MgTl2SiTeSe3 (Cm); HSE06; calculated band-gap energy 1.01 eV